DFT-LDA gives ordered ZnSiPSb$_{0.5}$As$_{0.5}$ in C2 a ΔE$_f$ of -0.15 eV atom⁻¹.